According to r2SCAN+rVV10, the (231) surface of CrAu4 (I4/m) has a surface energy γ of 1.5 J/m^2.

Experimentally, CuTe (Pmmn) has a cohesive energy of 578 kJ/mol (heats of formation). Experimentally, CuTe (orthorhombic, Pmmn) has a density of 7.09 g/cm³ (298 K). According to r2SCAN+rVV10, orthorhombic copper(II) telluride (no spin) has a density of 6.95 g/cm^3, a crystal binding energy relative to isolated atoms of 3.37 eV/atom and an electronic DOS g(E_F) of 0.354 per eV per atom.

At the QSGW with the vertex level, Ag2BInS4 (I-4) shows an E_g (QSGW with vertex corrections) of 2.49 eV and a lowest direct QP bandgap (QSGW incl. vertex correction) of 2.71 eV.

According to DFT-r2SCAN, AuCuGa2O4 (10-10) (P-6m2) has a surface energy γ of 0.9 J/m^2.